| Crystal | Case | Method | Remark | Result |
|---|---|---|---|---|
| hydroxylated α-Al₂O₃(0001) surface with 15.3 bridging OH groups per nm² | surface Al atom (bonded to 5 O, and to N of the adsorbate; 1.2 Å below the adsorbate-free surface's top heavy atom) beside the adsorbed product of the step OH* + aniline → NHPh* + H2O, surface coverage 0.73 nm⁻² | HSE06 ΔSCF on r²SCAN+rVV10 geometries | its calibration, in a metal, may not carry over; the product may have lower forms | Al 2p3/2 binding energy (referenced to the vacuum level of the adsorbate-free surface, calibrated to one measured line) 77.62 eV |
| bare NiAl (110) substrate | surface Al atom (bonded to 6 Ni and 3 Al, and to O of the adsorbate; 0.2 Å above the adsorbate-free surface's top heavy atom; one of 2 alike) beside intact adsorbed Si(OEt)4, surface coverage 1.08 nm⁻² | PBEsol ΔSCF on r²SCAN+rVV10 geometries | its lab check passed, but had no case like this; partly dissociated, with a bond stretched by over 18%; its calibration, in a metal, may not carry over | Al 2p3/2 core-electron binding energy (CEBE) from EF on a scale anchored to one measured line 72.80 eV |
| bare RuAl (110) substrate | surface Al atom (bonded to 6 Ru and 3 Al, and to F of the adsorbate; level with the adsorbate-free surface's top heavy atom; one of 3 alike) beside reacted SF4 (split into FS (on Ru), F (on Al) and 2 × F (on Al and Ru)), surface coverage 1.00 nm⁻² | PBEsol ΔSCF on r²SCAN+rVV10 geometries | its lab check passed, but had no case like this; its calibration, in a metal, may not carry over; other products may be lower | Al 2p3/2 core-electron binding energy (CEBE) from EF on a scale anchored to one measured line 72.58 eV |
| bare Al(111) | surface Al atom (bonded to 9 Al, and to O of the adsorbate; 0.3 Å above the adsorbate-free surface's top heavy atom) beside intact adsorbed EtOH, coverage 0.91 per nm² | PBEsol ΔSCF on r²SCAN+rVV10 geometries | its lab check passed, but had no case like this | Al 2p3/2 core-electron binding energy (CEBE) from EF on a scale anchored to one measured line 73.19 eV; aluminum 2p3/2 core-electron binding energy shift (ΔCEBE) from the same level in the substrate 0.55 eV |
| gaseous triisobutylaluminium (Al(iBu)3) | Al atom (bonded to 3 C), molecule in isolation | r²SCAN ΔSCF on r²SCAN+rVV10 geometries | its lab check passed, but lacked some of these elements; its calibration, in a metal, may not carry over | Al 2p3/2 binding energy (referenced to the vacuum level, calibrated to one measured line) 78.68 eV |
| amorphous HfO₂ bearing 6.7 OH groups per square nanometer | Al atom (bonded to O and 2 C, and to O of the surface) of intact adsorbed AlMe2(OiPr), surface coverage 0.84 nm⁻² | HSE06 ΔSCF on r²SCAN+rVV10 geometries | its lab check passed, but had no case like this; one small patch, and a learned potential made the glass; its calibration, in a metal, may not carry over | Al 2p3/2 binding energy (referenced to the vacuum level of the adsorbate-free surface, calibrated to one measured line) 77.38 eV |
| bare AlN (10-10) substrate | surface Al atom (bonded to 3 N, and to Cl of the adsorbate; 0.1 Å below the adsorbate-free surface's top heavy atom) beside reacted BCl3 (split into BCl2 (on Al and N) and Cl (on Al)), surface coverage 1.08 nm⁻² | HSE06 ΔSCF on r²SCAN+rVV10 geometries | its lab check passed, but had no case like this; its calibration, in a metal, may not carry over; other products may be lower | Al 2p3/2 binding energy (referenced to the vacuum level of the adsorbate-free surface, calibrated to one measured line) 79.27 eV |
| α-cristobalite SiO2(101) with 2.4 OSiMe3 and 2.4 OH per nm² | Al atom (bonded to O and 2 C, and to O of the surface) of intact adsorbed AlMe2(OiPr), coverage 0.61 per nm² | r²SCAN ΔSCF on r²SCAN+rVV10 geometries | its lab check passed, but had no case like this; one of several forms of this termination; its calibration, in a metal, may not carry over | Al 2p3/2 binding energy (referenced to the vacuum level of the adsorbate-free surface, calibrated to one measured line) 77.56 eV |